{"formula": "diamond cubic Si", "sg": "Fd-3m", "case": "N on Si's site next to a vacancy of Si, charge 0, Cs symmetry, local vibrational mode: the 2nd highest of 2", "xc": "DFT (r2SCAN)", "ω_harm [cm^-1]": 669, "harmonic frequency calculated in the 64-atom host supercell with one k-point [cm^-1]": 660, "harmonic vibrational frequency with the defect's ¹⁴N replaced by ¹⁵N [cm^-1]": 651, "wavenumber ν̃ in the harmonic approximation (Si-30 replacing one Si-28 atom 1.84 Å away from the defect's N) [cm^-1]": 666}
{"formula": "low quartz (SiO2)", "case": "C–Sn defect pair (C_{O}–Sn_{Si}), charge -1, C1 symmetry, local vibrational mode: the only one, mainly a stretch of Si-C, in a phonon gap", "xc": "HSE06 at r²SCAN's lattice", "remark": "its lab check passed, but had no case like this", "ω_harm [cm^-1]": 967}
{"formula": "β-Si3N4(0001) with surface densities of 6.0 nm⁻² for NH2 and 6.0 nm⁻² for NH", "case": "band of the symmetric N-H stretch of weakly hydrogen-bonded NH2 bonded to Si (4 modes per cell) at the reacting site before the step N-H* + Hf(MeCp)2Me(OMe) → N-Hf(MeCp)2(OMe)* + CH4, 1.5 nm² supercell", "xc": "r²SCAN+rVV10", "remark": "such values missed their lab check in r2SCAN+rVV10", "ω_harm (intensity-weighted mean) [cm^-1]": 3498, "harmonic frequency of the deuterated isotopologue (D replacing H) [cm^-1]": 2529}